1. TiTaRu2Si4 (space group P4mm): hybrid DFT (HSE06) computed E_gap 0.0 eV
2. In2Ga2STe5 (space group Cm), +1.5% biaxial strain in the (100) plane: DFT (PBEsol) electronic density of states near the Fermi level (within about 0.2 eV) 0.067 states/eV per atom, strain energy per atom 2.452 meV atom⁻¹, average in-plane normal stress (+ tensile, − compressive) 0.871 GPa
3. ordered Ta₀.₅Nb₀.₅Co₂ (space group P3̄m1), P-3m1 order with 62% unlike pairs: hybrid DFT (HSE06) electronic density of states near the Fermi level (within about 0.4 eV) 0.495 states/eV per atom, spin polarization near the Fermi level -1.13 %, highest spin moment of any atom 2.171 Bohr magnetons
4. LuBiO₂ (space group R3̄m): hybrid DFT (HSE06) electronic density of states near the Fermi level (within about 0.2 eV) 0.096 states/eV per atom